According to HSE06 on r²SCAN geometries, a Ga atom (bonded to 5 O at 1.87 to 2.14 Å) in a-In-Ga-O (cation ratio In:Ga = 1:2) (defect-free quenched configuration #7) (remark: such values missed their lab check; a learned potential made the glass) has a C_Q(⁷¹Ga) of 17.5 MHz. At the HSE06 on r²SCAN geometries level, a Ga atom (bonded to 4 O at 1.80 to 1.87 Å) in amorphous indium gallium zinc oxide with an atomic ratio of In:Ga:Zn = 1:3:2 (defect-free quenched configuration #8) (remark: such values missed their lab check; a learned potential made the glass) shows a C_Q(⁷¹Ga) of -15.6 MHz. At the LAK on r²SCAN geometries level, a Ga atom (bonded to 4 O; 3.58 Å from the defect) at interstitial H (charge -1; as a hydroxyl; nearest metals Ga at 2.4 Å, Ga at 2.8 Å, Zn at 2.8 Å, In at 2.9 Å and In at 3.1 Å) in amorphous indium gallium zinc oxide with an atomic ratio of In:Ga:Zn = 2:3:1 (remark: such values missed their lab check; a learned potential made the glass; it may ionize in a larger cell; metals trap two of the electrons, and in HSE06 such forms are almost never as stable as charge +1; includes a lasting rearrangement of the glass) shows a C_Q(⁷¹Ga) of -12.9 MHz. According to HSE06 on r²SCAN geometries, a Ga atom (bonded to 3 O; to 4 O without the defect; 2.06 Å from the defect) at an O vacancy (charge 0; the missing O was bonded to 3 Ga and 1 Zn; nearest metals Ga at 1.6 Å, Ga at 1.7 Å, Ga at 2.1 Å, Zn at 2.4 Å and Ga at 3.1 Å) in a-Ga-Zn-O (cation ratio Ga:Zn = 1:2) (remark: such values missed their lab check; a learned potential made the glass) has a C_Q(⁷¹Ga) of 45.3 MHz. According to r2SCAN meta-GGA, a Ga atom (bonded to 6 O; to 5 O without the defect; 3.49 Å from the defect) at an O vacancy with one H 3.5 Å away (charge -1; as H on metal; the missing O was bonded to 3 In and 1 Zn; the metals nearest to the vacant site are Zn at 1.5 Å, Zn at 1.7 Å, Zn at 1.8 Å, Zn at 2.4 Å and Zn at 3.2 Å) in InGaZnO₄ in the amorphous phase (remark: such values missed their lab check; a learned potential made the glass; metals trap two of the electrons, and in HSE06 such forms are almost never as stable as charge +1; includes a lasting rearrangement of the glass) has a C_Q(⁷¹Ga) of 14.5 MHz and an asymmetry parameter η of the electric field gradient tensor of 0.81. At the r2SCAN meta-GGA level, a Ga atom (bonded to 4 O; 3.52 Å from the defect) at an O vacancy holding one H (charge +1; as H on metal; the missing O was bonded to 2 Ga and 1 Zn; nearest metals Ga at 2.0 Å, Ga at 2.0 Å, Zn at 2.6 Å, Ga at 3.1 Å and Ga at 3.3 Å) in a-Ga-Zn-O (cation ratio Ga:Zn = 5:1) (remark: such values missed their lab check; a learned potential made the glass; the sign means little, as η is near 1) shows a C_Q(⁷¹Ga) of -9.6 MHz and an asymmetry parameter η of the electric field gradient tensor of 0.96. At the LAK on r²SCAN geometries level, a Ga atom (bonded to 4 O; to 5 O without the defect; 3.96 Å from the defect) at an O vacancy (charge +2; the missing O was bonded to 4 Zn; nearest metals Zn at 1.9 Å, Zn at 2.0 Å, Zn at 2.2 Å, Zn at 2.5 Å and Zn at 3.4 Å) in amorphous indium gallium zinc oxide with an atomic ratio of In:Ga:Zn = 1:1:4 (remark: such values missed their lab check; a learned potential made the glass; includes a lasting rearrangement of the glass) shows a C_Q(⁷¹Ga) of -18.2 MHz. According to HSE06 on r²SCAN geometries, a Ga atom (bonded to 4 O at 1.77 to 1.88 Å) in a-In-Ga-O (cation ratio In:Ga = 1:5) (defect-free quenched configuration #4) (remark: such values missed their lab check; a learned potential made the glass) has a C_Q(⁷¹Ga) of -17.1 MHz. According to LAK on r²SCAN geometries, a Ga atom (neighbours O at 1.83, 1.91, 1.93, 1.96 and 2.16 Å; nearest metal In at 3.13 Å; 2.69 Å from the defect) at interstitial H (charge +1; as a hydroxyl; nearest metals In at 2.6 Å, Ga at 2.6 Å, Ga at 2.7 Å, In at 2.9 Å and In at 2.9 Å) in amorphous In-Ga oxide (In:Ga = 3:1) (remark: such values missed their lab check; a learned potential made the glass) has a C_Q(⁷¹Ga) of 16.3 MHz and an asymmetry parameter η of the electric field gradient tensor of 0.29. At the LAK on r²SCAN geometries level, a Ga atom (bonded to 4 O and 1 H; to 4 O without the defect; 1.76 Å from the defect) at an O vacancy with one H 2.8 Å away (charge -1; as H on metal; the missing O was bonded to 2 Ga and 1 Zn; the metals nearest to the vacant site are Ga at 1.5 Å, Ga at 1.5 Å, Zn at 2.6 Å, Ga at 3.5 Å and Zn at 3.5 Å) in amorphous Ga-Zn oxide (Ga:Zn = 2:1) (remark: such values missed their lab check; a learned potential made the glass; metals trap two of the electrons) shows a C_Q(⁷¹Ga) of 17.3 MHz. According to HSE06 on r²SCAN geometries, a Ga atom (bonded to 4 O; to 5 O without the defect; 1.92 Å from the defect) at an O vacancy (charge +2; the missing O was bonded to 2 Ga and 2 Zn; nearest metals Ga at 1.9 Å, Zn at 2.2 Å, Zn at 2.3 Å, Ga at 3.3 Å and Zn at 3.6 Å) in a-Ga-Zn-O (cation ratio Ga:Zn = 1:1) (remark: such values missed their lab check; a learned potential made the glass; includes a lasting rearrangement of the glass) has a C_Q(⁷¹Ga) of -20.6 MHz. According to HSE06 on r²SCAN geometries, a Ga atom (bonded to 4 O; 2.85 Å from the defect) at interstitial H (charge +1; as a hydroxyl; nearest metals Ga at 2.4 Å, In at 2.6 Å, Ga at 2.8 Å, Ga at 2.9 Å and In at 3.0 Å) in a-In-Ga-O (cation ratio In:Ga = 2:1) (remark: such values missed their lab check; a learned potential made the glass) has a C_Q(⁷¹Ga) of -18.0 MHz. At the r2SCAN meta-GGA level, a Ga atom (bonded to 4 O; 2.74 Å from the defect) at an O vacancy holding one H (charge +1; as H on metal; the missing O was bonded to 2 In and 1 Ga; nearest metals In at 1.9 Å, In at 2.1 Å, Ga at 2.7 Å, Ga at 3.1 Å and Ga at 3.4 Å) in amorphous indium gallium zinc oxide with an atomic ratio of In:Ga:Zn = 3:2:1 (remark: such values missed their lab check; a learned potential made the glass) shows a C_Q(⁷¹Ga) of 23.5 MHz and an asymmetry parameter η of the electric field gradient tensor of 0.12. At the r2SCAN meta-GGA level, a Ga atom (bonded to 4 O; 3.93 Å from the defect) at an O vacancy holding one H (charge +1; as H on metal; the missing O was bonded to 1 Ga and 3 Zn; nearest metals Zn at 1.6 Å, Ga at 2.3 Å, Zn at 2.5 Å, Ga at 3.0 Å and Zn at 3.2 Å) in amorphous indium gallium zinc oxide with an atomic ratio of In:Ga:Zn = 1:3:6 (remark: such values missed their lab check; a learned potential made the glass) shows a C_Q(⁷¹Ga) of 18.2 MHz and an asymmetry parameter η of the electric field gradient tensor of 0.75. According to LAK on r²SCAN geometries, a Ga atom (bonded to 4 O; 3.50 Å from the defect) at interstitial H (charge -1; as H on metal; nearest metals Zn at 1.6 Å, Zn at 1.8 Å, Zn at 3.1 Å, Zn at 3.2 Å and Ga at 3.3 Å) in amorphous Ga-Zn oxide (Ga:Zn = 1:5) (remark: such values missed their lab check; a learned potential made the glass; usually not the lowest form at this charge) has a C_Q(⁷¹Ga) of -9.9 MHz. According to r2SCAN meta-GGA, a Ga atom (neighbours O at 1.86, 1.93, 2.01 and 2.02 Å; H at 1.64 Å; nearest metal Zn at 3.11 Å; 1.64 Å from the defect) at interstitial H (charge -1; as H on metal; nearest metals Ga at 1.6 Å, In at 2.2 Å, Zn at 2.6 Å, Zn at 2.7 Å and Ga at 3.6 Å) in amorphous In-Ga-Zn oxide (In:Ga:Zn = 1:1:2) (remark: such values missed their lab check; a learned potential made the glass; usually not the lowest form at this charge; includes a lasting rearrangement of the glass) has a C_Q(⁷¹Ga) of -16.4 MHz and an asymmetry parameter η of the electric field gradient tensor of 0.46. At the r2SCAN meta-GGA level, a Ga atom (bonded to 5 O; 3.48 Å from the defect) at an O vacancy with one H 3.0 Å away (charge +1; as H on metal; the missing O was bonded to 2 In and 2 Ga; the metals nearest to the vacant site are In at 2.2 Å, Ga at 2.4 Å, Ga at 2.4 Å, In at 2.8 Å and Ga at 3.4 Å) in a-In-Ga-O (cation ratio In:Ga = 1:1) (remark: such values missed their lab check; a learned potential made the glass) shows a C_Q(⁷¹Ga) of 28.2 MHz and an asymmetry parameter η of the electric field gradient tensor of 0.30. According to LAK on r²SCAN geometries, a Ga atom (bonded to 4 O; to 5 O without the defect; 2.33 Å from the defect) at an O vacancy (charge 0; the missing O was bonded to 1 In and 3 Ga; nearest metals Ga at 1.4 Å, In at 2.0 Å, Ga at 2.3 Å, Ga at 2.6 Å and Ga at 3.5 Å) in amorphous indium gallium zinc oxide with an atomic ratio of In:Ga:Zn = 1:2:1 (remark: such values missed their lab check; a learned potential made the glass) has a C_Q(⁷¹Ga) of -7.6 MHz. According to r2SCAN meta-GGA, a Ga atom (bonded to 4 O; 3.81 Å from the defect) at interstitial H (charge -1; as a hydroxyl; nearest metals Ga at 2.2 Å, Zn at 2.3 Å, In at 2.4 Å, In at 3.0 Å and In at 3.0 Å) in amorphous indium gallium zinc oxide with an atomic ratio of In:Ga:Zn = 2:1:1 (remark: such values missed their lab check; a learned potential made the glass; it may ionize in a larger cell; metals trap two of the electrons, and in HSE06 such forms are almost never as stable as charge +1) has a C_Q(⁷¹Ga) of -17.0 MHz and an asymmetry parameter η of the electric field gradient tensor of 0.65. At the LAK on r²SCAN geometries level, a Ga atom (bonded to 4 O; 3.55 Å from the defect) at an O vacancy (charge 0; the missing O was bonded to 3 Ga; nearest metals Ga at 1.4 Å, Ga at 1.7 Å, Ga at 2.5 Å, Ga at 3.3 Å and Ga at 3.4 Å) in Ga₂O₃ in the amorphous phase (remark: such values missed their lab check; a learned potential made the glass) shows a C_Q(⁷¹Ga) of 16.1 MHz. According to HSE06 on r²SCAN geometries, a Ga atom (bonded to 4 O; 3.26 Å from the defect) at an O vacancy (charge 0; the missing O was bonded to 2 In, 1 Ga and 1 Zn; nearest metals In at 1.7 Å, In at 1.9 Å, Zn at 2.6 Å, Ga at 3.2 Å and Ga at 3.3 Å) in amorphous In-Ga-Zn oxide (In:Ga:Zn = 5:1:3) (remark: such values missed their lab check; a learned potential made the glass) has a C_Q(⁷¹Ga) of 21.8 MHz. According to r2SCAN meta-GGA, a Ga atom (bonded to 4 O; 2.90 Å from the defect) at an O vacancy holding one H (charge -1; as H on metal; the missing O was bonded to 2 Ga and 1 Zn; nearest metals Zn at 1.6 Å, Ga at 1.7 Å, Ga at 1.9 Å, Ga at 3.2 Å and Ga at 3.2 Å) in amorphous indium gallium zinc oxide with an atomic ratio of In:Ga:Zn = 1:4:1 (remark: such values missed their lab check; a learned potential made the glass; metals trap two of the electrons, and in HSE06 such forms are almost never as stable as charge +1) has a C_Q(⁷¹Ga) of -22.6 MHz and an asymmetry parameter η of the electric field gradient tensor of 0.56.